Simulation summary

Calculations on a free-standing (011) film of 12 cation layers cut from polar orthorhombic (Pca21) HfO2 (polar axis c, with 1 × (OH⁻ added on the positive face and H⁺ added on the negative face) per 37 Å² cell) with one-shot HSE06 on r2SCAN+rVV10 orbitals and geometries (remark: this method missed its lab check; sensitive to the arrangement of H; the k-mesh can miss a band edge) yield a bulk-based ionization potential (IP) of the positive polar face of 8.33 eV and an E_vac − E_VBM(bulk) at the negative polar surface of 6.84 eV.
Calculations on a free-standing (101) film of 5 cation layers cut from tetragonal (P42/nmc) ZrO2 (indexed on a 3.6 × 3.6 × 5.2 Å cell, with 3 H2O taken up on each face per 45 Å² cell) with r2SCAN+rVV10 (remark: the same calculation in HSE06 missed its lab check; sensitive to the arrangement of H; the k-mesh can miss a band edge) yield an E_vac − E_VBM(bulk) averaged over both surfaces of 6.49 eV.
With one-shot HSE06 on r2SCAN+rVV10 orbitals and geometries, we obtain for a free-standing (111) slab of nonpolar orthorhombic (Pbcn) Hf₀.₅Zr₀.₅O₂ with 5 cation layers (2 H₂O adsorbed on each side of the slab per 48 Å² cell, Hf and Zr on alternating planes, indexed to a 4.9 × 5.7 × 5.2 Å bulk cell) (remark: this method missed its lab check; sensitive to the arrangement of H; the k-mesh can miss a band edge) a depth of the bulk valence band maximum below the higher of the two surface vacuum levels of 8.56 eV and a bulk-referenced ionization potential on the side with the lower vacuum level of 8.39 eV.